First-principles data

We ran LAK on r2SCAN geometries on an O atom (bonded to 1 In, 1 Ga and 2 Zn; 2.95 Å from the defect) at an O vacancy holding two H (charge +2; as one H on metal and a hydroxyl; the missing O was bonded to 1 Ga and 3 Zn; nearest metals Ga at 1.6 Å, Zn at 2.1 Å, Zn at 2.1 Å, Zn at 2.6 Å and In at 3.4 Å) in amorphous In-Ga-Zn-O (In:Ga:Zn = 1:3:6) (remark: such values missed their lab check; a learned potential made the glass) and found that its oxygen-17 quadrupolar coupling C_Q is 2.90 MHz.
When an O atom (bonded to 1 In, 1 Ga and 1 Zn at 1.87 to 2.06 Å) in amorphous In-Ga-Zn-O (In:Ga:Zn = 2:1:3) (melt-quench model no. 4, without defects) is calculated with r2SCAN (remark: such values missed their lab check; a learned potential made the glass), the oxygen-17 quadrupolar coupling C_Q is 6.15 MHz and the quadrupolar asymmetry is 0.37.
We ran r2SCAN on an O atom (bonded to 3 Ga at 1.81 to 1.95 Å) in amorphous In-Ga mixed oxide with a molar In-to-Ga ratio of 1:5 (melt-quench model no. 3, without defects) (remark: such values missed their lab check; a learned potential made the glass) and found that its oxygen-17 quadrupolar coupling C_Q is 5.76 MHz and its quadrupolar asymmetry is 0.06.
We ran HSE06 on r2SCAN geometries on an O atom (bonded to 3 In at 1.99 to 2.13 Å) in amorphous In-Ga-Zn-O (In:Ga:Zn = 3:1:1) (melt-quench model no. 6, without defects) (remark: such values missed their lab check; a learned potential made the glass; the sign means little, as η is near 1) and found that its oxygen-17 quadrupolar coupling C_Q is 4.93 MHz.